compound & space group & system & theory & remark & highest zone-center phonon [cm-1] \\
\hline
HfRhPdCu & Pmmm, No. 47 & - & PBEsol & without LO-TO splitting & 220 \\
Ga5AlP2As4 & R3 & +3.6% uniaxial strain along [1-100] & r2SCAN & without LO-TO splitting & 406 \\
TiOs$_{2}$Pb & Fm-3m, No. 225 & - & HISS & without LO-TO splitting & 227 \\
Al4N3P & Pm & - & PET-MAD-S 1.6+D3(BJ) (machine-learned potential) & without LO-TO splitting & 742 \\